Computed values

compound; system; functional; remark; result
bare monoclinic HfO2(-111); Zr atom (bonded to 4 Cl, and to 2 O of the surface) of intact adsorbed ZrCl4, coverage 0.76 per nm²; HSE06 ΔSCF on r2SCAN+rVV10 geometries; "its lab check passed, but had no case like this; partly dissociated, with a bond stretched by over 18%; its calibration, in a metal, may not carry over; less sure for a transition metal in a compound"; Zr 3d5/2 binding energy (referenced to the vacuum level of the adsorbate-free surface, calibrated to one measured line) 187.58 eV
one Zn atom on free-standing monolayer h-BN with a six-atom hole (one ring) whose 6 rim atoms each carry one H; -; r2SCAN+rVV10; not checked against measurements; Eb for penetration through the sheet, from the landing site 1.47 eV
dissociation of SiBrCl₂* into SiCl₂* and Br* on the Si-terminated TiSi(210) surface (lattice parameters b < c < a); -; r2SCAN+rVV10//rev-vdW-DF2; not checked against measurements; ΔE_rxn (species adsorbed separately) -0.05 eV
AlN(0001), with OH on three in four of the top Al atoms and H2O on the rest; "surface N atom (bonded to 4 Al; 2.4 Å below the surface's top heavy atom; one of 12 alike)"; PBEsol ΔSCF on r2SCAN+rVV10 geometries; "its lab check passed, but had no case like this; the slab has an unscreened polarization field; the surface is metastable, as it has a lower form; the slab's own field lowers the top's lines by roughly 0.55 eV against the substrate's"; N 1s binding energy shift relative to the substrate peak -0.15 eV